CaTa₄N₃ (R-3m, no. 166) / r2SCAN / shear modulus μ 140 GPa / Young's modulus E 354 GPa
TaOs₄Al₃ (Im-3m, no. 229) / r2SCAN / shear modulus μ 130 GPa / Young's modulus E 336 GPa
YNi₂Si₂ (Pbcm, no. 57) / r2SCAN / shear modulus μ 63 GPa / Young's modulus E 165 GPa
Hf6Al2O (Fm-3m) / r2SCAN / shear modulus μ 66 GPa / Young's modulus E 170 GPa
A15 W₃Si (Pm-3n, no. 223) / r2SCAN / shear modulus μ 154 GPa / Young's modulus E 394 GPa
Y₂Nb₃Si₄ (Pnma, no. 62) / r2SCAN / shear modulus μ 101 GPa / Young's modulus E 246 GPa
Mn₄Fe₁₀AlB₄ (P-42m, no. 111) / r2SCAN / shear modulus μ 103 GPa / Young's modulus E 259 GPa
L12 VCo₃ / r2SCAN / shear modulus μ 116 GPa / Young's modulus E 296 GPa
Zr₅Si₃O (P6₃/mcm, no. 193) / r2SCAN / shear modulus μ 105 GPa / Young's modulus E 257 GPa
ScHfOsAl (F-43m, no. 216) / r2SCAN / shear modulus μ 78 GPa / Young's modulus E 201 GPa
Pt₃In₂Sn (P6/mmm, no. 191) / r2SCAN / shear modulus μ 47 GPa / Young's modulus E 127 GPa
Ni8Ga4N (P4/mmm) / r2SCAN / shear modulus μ 57 GPa / Young's modulus E 156 GPa